First-principles data

Crystal; Space group; Method; Result
Mn₂HfB₂; No. 139; r2SCAN; "distance between nearest boron atoms 1.81 Å; dNN(Mn–B) 2.21 Å; dNN(Hf–B) 2.60 Å"
SrAu2In; R-3m; r2SCAN; "In quadrupolar coupling magnitude 276 MHz; highest nuclear quadrupole resonance frequency of indium 46.0 MHz"
Cu2MnSn3S8; R-3m; r2SCAN; magnetic moment per atom 0.00 μ_B/atom
InAg₂Mg₅; No. 140; r2SCAN; formation enthalpy -0.12 eV atom⁻¹
ordered K₀.₅Li₀.₅PuCl₄; No. 10; HSE06; theoretical Eg 3.65 eV
phosphorus pentachloride; No. 12; r2SCAN+rVV10; VB1–VB2 splitting 0.00 eV
Ca3Zn4In2; C2/m; r2SCAN; "modulus of elasticity in shear 30.4 GPa; Young's modulus E 74.8 GPa; negative ratio of transverse to axial strain 0.23; density ρ 4.91 g cm⁻³; bulk modulus −V(∂P/∂V) 42.7 GPa; A^U 0.92"
RbNi(SO3)2; R-3; HSE06; theoretical Eg (one spin channel) 4.43 eV
ZnKAsTe₃; No. 11; r2SCAN+rVV10; mean atomic volume 31.7 A^3/atom
GaSr₂Si; No. 38; r2SCAN; mean atomic volume 29.4 A^3/atom
InCuPt; No. 129; r2SCAN; "real part of the dielectric function at 633 nm -13; imaginary relative permittivity (2nk) at 633 nm 9.4"
Zn₅CuSr₂; No. 63; r2SCAN; density of states at the Fermi energy 0.48 per eV per atom